## tetragonal TiCu5Zn2 (space group I4/mmm)
r²SCAN results
interband ε_2 at 3 eV: 21
interband ε_2 at 5 eV: 6.3

## orthorhombic Ba3Ag4Bi4 (space group Immm)
r²SCAN+rVV10 results
interband ε_2 at 3 eV: 15
interband ε_2 at 5 eV: 5.7

## Ru3Ge7 (space group Im-3m)
r²SCAN results
interband ε_2 at 3 eV: 24
interband ε_2 at 5 eV: 15

## tetragonal Rh2TaIn (space group I4/mmm)
r²SCAN results
interband ε_2 at 0.5 eV: 39
interband ε_2 at 0.75 eV: 27
interband ε_2 at 1 eV: 21
interband ε_2 at 1.25 eV: 21
interband ε_2 at 1.5 eV: 20
interband ε_2 at 2 eV: 20

## tetragonal Ba2Pt4InGa3 (space group P-4m2)
r²SCAN results
interband ε_2 at 3 eV: 8.7
interband ε_2 at 5 eV: 5.7

## orthorhombic HfIrGa (space group Pnma)
r²SCAN results
interband ε_2 at 3 eV: 18
interband ε_2 at 5 eV: 11

## orthorhombic WMoNiB2 (space group Imm2)
r²SCAN results
interband ε_2 at 3 eV: 17
interband ε_2 at 5 eV: 13

## MnP-type MoAs
r²SCAN results
interband ε_2 at 0.5 eV: 49
interband ε_2 at 0.75 eV: 42
interband ε_2 at 1 eV: 36
interband ε_2 at 1.25 eV: 31
interband ε_2 at 1.5 eV: 28
interband ε_2 at 2 eV: 18

## orthorhombic Ti4PN2 (space group Cmcm)
r²SCAN results
interband ε_2 at 0.5 eV: 69
interband ε_2 at 0.75 eV: 58
interband ε_2 at 1 eV: 44
interband ε_2 at 1.25 eV: 35
interband ε_2 at 1.5 eV: 31
interband ε_2 at 2 eV: 22

## TiNiCu (space group I4mm)
r²SCAN results
interband ε_2 at 3 eV: 27
interband ε_2 at 5 eV: 8.9

## orthorhombic La5Pt6 (space group Cmmm)
r²SCAN results
interband ε_2 at 0.5 eV: 53
interband ε_2 at 0.75 eV: 24
interband ε_2 at 1 eV: 15
interband ε_2 at 1.25 eV: 13
interband ε_2 at 1.5 eV: 11
interband ε_2 at 2 eV: 16

## cubic BaAu4Bi (space group F-43m)
r²SCAN results
interband ε_2 at 3 eV: 9.0
interband ε_2 at 5 eV: 6.2

## hexagonal MnCo3 (space group P-6m2)
r²SCAN results
interband ε_2 at 3 eV: 16
interband ε_2 at 5 eV: 5.9

## orthorhombic TiCuAu2 (space group Pmmn)
r²SCAN results
interband ε_2 at 0.5 eV: 58
interband ε_2 at 0.75 eV: 34
interband ε_2 at 1 eV: 32
interband ε_2 at 1.25 eV: 28
interband ε_2 at 1.5 eV: 26
interband ε_2 at 2 eV: 15

## rhombohedral Sc4AgAu2Ga (space group R-3m)
r²SCAN results
interband ε_2 at 0.5 eV: 39
interband ε_2 at 0.75 eV: 11
interband ε_2 at 1 eV: 9.5
interband ε_2 at 1.25 eV: 9.3
interband ε_2 at 1.5 eV: 8.1
interband ε_2 at 2 eV: 11

## orthorhombic YbCoGe2 (space group Cmcm)
r²SCAN results
interband ε_2 at 3 eV: 11
interband ε_2 at 5 eV: 9.4